Simulation summary

| Formula | Space group | System | Functional | Remark | Result |
|---|---|---|---|---|---|
| Ga2TeSe | No. 186 | substitutional arsenic impurity at the selenium site, sublattice concentration 1/8 | rev-vdW-DF2 | doubtful: the moment doesn't fit the electron count, so bands are partly filled on this k-mesh | total spin magnetic moment of the cell 0.552 Bohr magnetons; maximum atom-resolved spin moment 0.048 Bohr magnetons |
| indium antimonide (InSb) | - | substitutional cadmium impurity at the indium site, sublattice concentration 1/16 | mBJ | doubtful | total spin magnetic moment of the cell 0.170 Bohr magnetons; maximum atom-resolved spin moment 0.009 Bohr magnetons |
| CuPt-ordered AlInP2 | No. 160 | substitutional lead impurity at the indium site, sublattice concentration 1/7 | PBEsol | doubtful: the moment doesn't fit the electron count, so bands are partly filled on this k-mesh | total spin magnetic moment of the cell 0.635 Bohr magnetons; maximum atom-resolved spin moment 0.076 Bohr magnetons |
| cadmium indium gallium oxide (Cd2InGa3O8) | No. 166 | neutral antisite cadmium on the gallium sublattice, supercell of 28 atoms | r2SCAN | doubtful | total spin magnetic moment of the cell 0.125 Bohr magnetons; maximum atom-resolved spin moment 0.024 Bohr magnetons |
| hafnium zirconium titanium oxide (Hf2ZrTiO8) | No. 111 | substitutional lanthanum impurity at the zirconium site, sublattice concentration 1/4 | r2SCAN+D3(BJ)-ATM | doubtful | total spin magnetic moment of the cell 0.000 Bohr magnetons; maximum atom-resolved spin moment 0.000 Bohr magnetons |
| SnMg2GeO6 | No. 146 | substitutional bismuth impurity at the germanium site, sublattice concentration 1/4 | PBE | - | total spin magnetic moment of the cell 0.998 Bohr magnetons; maximum atom-resolved spin moment 0.167 Bohr magnetons |
| lanthanum bismuth iron oxide (LaBi2FeO6) | No. 146 | substitutional germanium impurity at the bismuth site (6-fold site), sublattice concentration 1/6 | r2SCAN | - | total spin magnetic moment of the cell 14 Bohr magnetons; maximum atom-resolved spin moment 3.883 Bohr magnetons |
| Ge3Si3N8 | No. 174 | substitutional oxygen impurity at the nitrogen site (next to 3 Ge), O doping level: 6.25% | r2SCAN | doubtful: the moment doesn't fit the electron count, so bands are partly filled on this k-mesh | total spin magnetic moment of the cell 0.851 Bohr magnetons; maximum atom-resolved spin moment 0.091 Bohr magnetons |
| scandium aluminum nitride (Sc4AlN5) | No. 166 | substitutional carbon impurity at the nitrogen site (site 3 of 3), sublattice concentration 1/20 | PBEsol | doubtful | total spin magnetic moment of the cell 0.083 Bohr magnetons; maximum atom-resolved spin moment 0.030 Bohr magnetons |
| SiGe3O8 | No. 5 | substitutional indium impurity at the silicon site, sublattice concentration 1/4 | PBEsol | - | total spin magnetic moment of the cell 1 Bohr magnetons; maximum atom-resolved spin moment 0.175 Bohr magnetons |
| hafnium oxide (HfO2) | No. 29 | substitutional nitrogen impurity at the oxygen site (3-fold site), N doping level: 12.5% | PBEsol | - | total spin magnetic moment of the cell 1 Bohr magnetons |
| BiSbSeTe2 | - | neutral antisite bismuth on the selenium sublattice in a sheet, supercell of 20 atoms | LDA | doubtful | total spin magnetic moment of the cell 0.000 Bohr magnetons; maximum atom-resolved spin moment 0.000 Bohr magnetons |